First-principles data

With r2SCAN+rVV10, we obtain for Cs2Bi2PaTe6 in C2/m a total magnetic moment per atom of 0.00 μB per atom.
Calculations on CoGe4InY4 in #12 with r²SCAN yield a total magnetic moment per atom of 0.00 μB per atom.
Calculations on Co2Pt3Zn in #123 with r²SCAN yield a total magnetic moment per atom of 0.83 μB per atom.
With r²SCAN, we obtain for LiO6RhSr2 in #225 a total magnetic moment per atom of 0.40 μB per atom.
Calculations on AlSc5 in #65 with r²SCAN yield a total magnetic moment per atom of 0.00 μB per atom.
Calculations on Cl6ReSr in #148 with r2SCAN+rVV10 yield a total magnetic moment per atom of 0.00 μB per atom.
With r²SCAN, we obtain for NiPd5 in R32 a total magnetic moment per atom of 0.46 μB per atom.
With r²SCAN, we obtain for CoRuSnZn in #216 a total magnetic moment per atom of 0.00 μB per atom.